DFT results

We ran PBE on tetragonal rutile tin dioxide (+1.5% uniaxial strain along [001], other dimensions held) and found that its average nearest-neighbor distance is 2.098 angstrom, its shortest O–neighbor distance in the first coordination shell is 2.098 angstrom and its longest center-to-vertex distance in the O coordination polyhedron is 2.109 angstrom.

We ran r²SCAN on In2TeS (No. 69) (remark: doubtful: the gap is so narrow that the bands may be inverted) and found that its conduction-band effective mass is 0.55 m_e.